Simulation summary

Crystal  Symmetry  Case  Functional  Remark  Result  measured
In3Ga5Al2P6As4  C2  -  HSE06  -  calculated band-gap energy 1.84 eV  -
Co6GaAl5  Cmmm  (010) facet, 18.0 Å thick film  PBEsol  -  near-Fermi-level density of states (DOS, window half-width ≈ 0.2 eV) 0.492 states/eV per atom  -
InGa2AlO6  C2/c  (001) facet, 5.2 Å thick film  HSE06  -  average nearest-neighbor distance 1.836 Å; slab thickness between the outermost nuclei 5.101 Å; closest atom–atom distance 1.779 Å  -
Co3Al4  R3m  (11-20) surface, 5.4 Å film  HSE06  doubtful: it includes the strain energy of another functional's geometry  specific surface energy 1.44 J/m²  -
In2GaP2Sb  I-4m2  Zn substituting for In, 1 in 10  r2SCAN+rVV10  doubtful: it includes the strain energy of another functional's geometry  ΔE_sub 0.15 eV  -
Gd2S3-type Y2O3  Pnma  -  r²SCAN  -  density ρ 5.859 g cm⁻³; average nearest-neighbor distance 2.265 Å; unit-cell parameter a 5.974 Å; unit cell dimension b 3.315 Å; cell parameter along the c axis 12.93 Å; average nearest-neighbor distance around Y (CN = 7) 2.369 Å  Y2O3 (cubic, Ia-3): density 5.03 g/cm³ (theoretical density)
Nb8Mo  I4/mmm  (110) facet, 13.8 Å thick film  r2SCAN+SOC  -  WF 4.58 eV  -
La2Pt4GeSi3  P-4m2  neutral platinum antisite on the silicon site (5-fold site), vs. pure elements, 30 atoms/cell  optB88-vdW  doubtful: it includes the strain energy of another functional's geometry  formation energy 1.11 eV  -
RuIr3  P63/mmc  (10-11) facet, 9.6 Å thick film  PBEsol  -  near-Fermi-level density of states (DOS, window half-width ≈ 0.2 eV) 1.175 states/eV per atom  -
digallium tritelluride  Cc  -  PBEsol  -  E_f -0.28 eV atom⁻¹  Ga2Te3 (α, F-43m): formation enthalpy -239 kJ/mol
Rh2ZnSn4  R-3m  (10-11) facet, 3.7 Å thick film  HSE12s  doubtful: it includes the strain energy of another functional's geometry  specific surface energy 0.89 J/m²  -
Sc2CrO6  I-42m  -  DD-r2SCANH  -  calculated band-gap energy 3.56 eV  -
CaNb2Ir2  I4/mmm  Sc substituting for Nb, 1 in 10  PBEsol  -  ΔE_sub -0.94 eV  -
Rh5Ge7  I4mm  Pb substituting for Ge (site 1 of 3), 1 in 21  r2SCAN+SOC  -  near-Fermi-level density of states (DOS, window half-width ≈ 0.4 eV) 0.388 states/eV per atom  -
NbRu2Al  Fm-3m  Zr substituting for Nb, 1 in 8  r²SCAN  -  ΔE_sub -0.20 eV  -
Sr4GeS5  I4  neutral vacant germanium site, vs. pure elements, 40 atoms/cell  HSE06  -  formation energy 1.47 eV  -
TiCoNiZn  F-43m  -  OFR2  doubtful: it includes the strain energy of another functional's geometry  E_f -0.37 eV atom⁻¹  -
wurtzite cadmium telluride  P63mc  silicon at the tellurium position, 1-in-18 replacement  r2SCAN+SOC  doubtful: it includes the strain energy of another functional's geometry  ΔE_sub 3.61 eV  -
MnZn3Te4  P-42m  antimony at the tellurium position, 1-in-16 replacement  LDA  doubtful: the moment doesn't fit the electron count, so bands are partly filled on this k-mesh  total spin magnetic moment of the cell 0.640 Bohr magnetons; maximum local spin moment 4.533 Bohr magnetons  -
Mg2Cd4S5Se  Cm  neutral vacant sulfur site (site 3 of 5), supercell of 36 atoms  r²SCAN  -  calculated maximum gap around the Fermi energy 2.221 eV; calculated HOMO-LUMO gap 2.221 eV  -
SrNi3Si2  P63/mmc  -  PBEsol  -  near-Fermi-level density of states (DOS, window half-width ≈ 0.4 eV) 0.497 states/eV per atom  -
V3PO7  -  (11-20)-oriented film, ca. 8 Å thick, in the ordered crystal's own setting, outermost V sites occupied by Ti  PBEsol+U  -  electron affinity χ 5.02 eV  -
Zr4PdAu  P4/mmm  -  vdW-DF3-opt2  doubtful: it includes the strain energy of another functional's geometry  E_f -0.48 eV atom⁻¹  -
YAu2Ga2  Cmme  silicon at the gallium position (4-fold site), 1-in-12 replacement  SevenNet-l3i5 (machine-learned potential)  -  ΔE_sub 0.42 eV  -
BaMg2Zn2Ge2  R-3m  (11-20) facet, 6.7 Å thick film  vdW-DF-cx  doubtful: it includes the strain energy of another functional's geometry  specific surface energy 0.81 J/m²  -
LiBaBi  P4/nmm  neutral vacant bismuth site, vs. pure elements, 24 atoms/cell  r²SCAN  -  formation energy 3.81 eV  -
TiAg2Cu3Al4  Cm  neutral vacant silver site (11-fold site), supercell of 30 atoms  HSE06  -  near-Fermi-level density of states (DOS, window half-width ≈ 0.4 eV) 0.386 states/eV per atom  -
ScHfAg  Pnma  (001) facet, 6.0 Å thick film  r²SCAN  -  near-Fermi-level density of states (DOS, window half-width ≈ 0.2 eV) 1.904 states/eV per atom  -
Nb3Te  Pm-3n  -  mBEEF  -  near-Fermi-level density of states (DOS, window half-width ≈ 0.4 eV) 0.507 states/eV per atom  -
Y5Ge3  Fmmm  neutral vacant germanium site (9-fold site), in the yttrium-rich limit, using a cell of 32 atoms  r²SCAN  -  formation energy 0.86 eV  -
CsNa2TaSeS3  Cm  -  MACE-MPA-0 (machine-learned potential)  -  E_f -1.18 eV atom⁻¹  -
Cu8GaAl2  P-1  -  r²SCAN  -  near-Fermi-level density of states (DOS, window half-width ≈ 0.4 eV) 0.266 states/eV per atom  -